r2SCAN+rVV10 predicts that rhombohedral BaAl₂O(BO₃)₂ in R32, No. 155 has an electron effective mass for density of states calculations of 0.55 m_e, a minimum directional electron effective mass of 0.53 m_e, a heaviest principal electron mass of 0.56 m_e, a vertical energy gap from the conduction band edge to the next band up of 1.75 eV, a hole DOS mass of 16.54 m_e and a smallest principal effective mass of holes of 3.73 m_e.
VASP (r2SCAN) gives InP doped with Mg to 3×10¹³ cm⁻³ at a strain of −0.15% (remark: the next with an even envelope) an energy separation to the next level of 5.87 meV.
Our DFT code (PBEsol) predicts that configuration 71994a of 2 B and 4 H on Si(001) has an energy relative to the starting structure of -3.85 eV.
VASP (PBE, half hole) predicts that the HO–Si(O)(O)–NH–Si–CH₃ dimer under +0.5% strain has a Si 2p XPS shift of the left-hand atom of 3.52 eV and a Si 2p chemical shift for the right-hand atom of 0.93 eV.
r2SCAN meta-GGA gives tetragonal ZrOS a shear modulus of elasticity of 93 GPa and an elastic modulus (E) of 238 GPa.
VASP (PBEsol with hybrid band edges) gives 10^18.35 cm⁻³ P-doped GaSe from growth at 550 °C and anion share 1 a decimal logarithm of the hole number density per cubic centimetre of 16.12, a decimal logarithm of the compensation charge density in cm⁻³ of 16.9 and a supersaturation expressed as a chemical potential difference of 0.590 eV.
VASP (mBJ) predicts that 0.66-micron-thick Al₃InP₄ with 1E15/cm³ doping has a VBR of 50.5 V and an electron ionisation threshold energy of 3.56 eV.
r2SCAN meta-GGA gives interstitial H in LaMg3 in Fm-3m a binding energy for single-H insertion of 0.29 eV, a partial atomic volume of a single added H atom of -0.9 Å³ and a ΔM_tot of the cell on adding one H atom of 0.00 μ_B.
r2SCAN meta-GGA gives Ti4GeN3 in P63/mmc a density ρ of 5.73 g/cm³, an energy relative to the most stable decomposition products of 10 meV atom⁻¹, an atomisation energy per atom of 6.24 eV per atom and a total DOS at the Fermi energy of 0.45 per eV per atom.
optB86b-vdW gives rhombohedral Y₃Te₂Se₂ in R-3m, No. 166 a density ρ of 5.39 g/cm³, an energy relative to the most stable decomposition products of 118 meV atom⁻¹ and a total DOS at the Fermi energy of 0.28 per eV per atom.
rev-vdW-DF2 gives rhombohedral Ti₂CF₂ in R-3m, No. 166 a calculated Eg of 0.0 eV.
GGA-PBEsol gives InP on SiGe at −1% strain, cation first a magnitude of the barrier strain of 6.45 %.
r2SCAN meta-GGA predicts that orthorhombic PdPBr in Cmcm, No. 63 has a net spin moment of 0.0 μ_B/atom.
r2SCAN+rVV10 gives the tetragonal InSbO₄(100) surface in I4₁md, No. 109 a semilocal IP of 7.90 eV and a χ (semilocal DFT) of 6.72 eV.
RPBE predicts that the (110) surface of PdCuZn2 in Fm-3m has a RPBE-calculated oxygen adsorption energy ΔE_O* of 0.52 eV, a CO adsorption energy (RPBE) of -0.58 eV and a RPBE adsorption energy difference ΔE_O − ΔE_CO of 1.10 eV.
GGA-PBE gives tetragonal La₂Pt₂Cd in P4/mbm, No. 127 a formation energy per atom of -1.0 eV per atom.
r2SCAN meta-GGA gives hexagonal CsIrGe in P6₃/mmc, No. 194 a calculated Eg of 0.0 eV.
r2SCAN meta-GGA predicts that the orthorhombic BaIrB₂(100) surface in Amm2, No. 38 has a WF of 1.2 eV.
a learned potential, on a structure that the potential relaxed and DFT didn't gives cubic Ti₂NbRe in Fm-3m, No. 225 an equilibrium volume V0 from ML force field relaxation only (no DFT relaxation) of 16.01 Å³ per atom, a ΔEf with both energy and relaxation from an ML potential instead of DFT of -0.096 eV per atom and an energy relative to competing phases from a machine-learning potential, on a geometry optimized with the potential but not with DFT of 121 meV atom⁻¹.
Our DFT code (r2SCAN) predicts that zinc-doped InAs containing 47 mol% GaAs, with a dopant concentration of 10^19.3 cm⁻³, grown at 500 °C and anion share 0.55 (remark: in holes, at the solubility limit) has a log10 of the doping limit per cubic centimeter of 20.07.
r2SCAN meta-GGA predicts that the trigonal Ag₃Cd₂(0001) surface in P-3m1, No. 164 has a surface formation energy of 0.4 J/m^2.
rev-vdW-DF2 gives monoclinic Ca₄PbI₄ in C2/m, No. 12 a net spin moment of 0.0 μ_B/atom.
r2SCAN+D4 predicts that orthorhombic HfZrTe₂O₈ in Pnc2, No. 30 has a calculated Eg of 3.4 eV.
r2SCAN meta-GGA gives the Chevrel-phase SnMo₆S₈(01-12) surface a surface formation energy of 0.5 J/m^2.